Computed values

ClMgSbTe₂ (C2/m) by DFT-PBEsol => bulk modulus 26 GPa
MgO₄Sr (C2) by MACE-MPA-0 (machine-learned potential) => bulk modulus 92 GPa